Computed values

Formula  Symmetry  Case  Functional  Minimum N–Bi interatomic distance in charge state -1 [Å]  N dopant offset from the lattice site at q = -1 [Å]
rhombohedral Bi3SbTe6  #166  substitutional N impurity at the Te site (N_Te), ordered alloy, 3-fold Bi-coordinated 6c site, mean host bond length 3.07 Å  r²SCAN+rVV10  2.24  1.01